Ca2In2O5 (Cc); r²SCAN; formation enthalpy -2.40 eV atom⁻¹
CaFe₃Ga₂ (P6/mmm); r²SCAN; formation enthalpy -0.10 eV atom⁻¹
(201̄)-oriented Bi₄As₃Se surface (Pm); RPBE; surface energy σ 0.12 J/m^2
TiNb₁₃ReB₃₀ (P6̄m2); r²SCAN; magnetic moment 0.00 μ_B/atom